When CaMg(AsO4)F in C2/c is calculated with r2SCAN+U, scaled to measurement, the E_em(Mn²⁺) from r²SCAN+U is 1.83 eV.
When Cd4 Cl6 O13 Te6 in P-1 is calculated with r2SCAN+U, scaled to measurement, the E_em(Mn²⁺) from r²SCAN+U is 1.93 eV.
We ran r2SCAN+U, scaled to measurement on Ba2MgB6O12 in R-3 and found that its E_em(Mn²⁺) from r²SCAN+U is 1.99 eV.
When SrCa3O4 in R-3m is calculated with r2SCAN+U, scaled to measurement, the E_em(Mn²⁺) from r²SCAN+U is 2.09 eV.
We ran r2SCAN+U, scaled to measurement on CuMg2GaS4 in Pmn21 (remark: relaxed in a mixed state, so perhaps too high) and found that its E_em(Mn²⁺) from r²SCAN+U is 2.31 eV.
We ran r2SCAN+U, scaled to measurement on orthorhombic ZnSiN2 in Pna21 and found that its E_em(Mn²⁺) from r²SCAN+U is 2.17 eV.
When magnesium perchlorate in P2₁/c is calculated with r2SCAN+U, scaled to measurement, the E_em(Mn²⁺) from r²SCAN+U is 1.91 eV.